First-principles data

PbSe3TeZn3 [Pmm2, No. 25] by TM (remark: doubtful: it includes the strain energy of another functional's geometry) -> formation energy from the elements -0.41 eV per atom